Simulation summary

C12H18N6O (C2/c, No. 15) by r2SCAN+rVV10 shifted to the HSE06 gap → refractive index at 589 nm nearly normal to the ab plane 1.53, refractive index n along [010] at λ = 589 nm 1.83, refractive index at 589 nm in a direction 10° from the a axis 2.06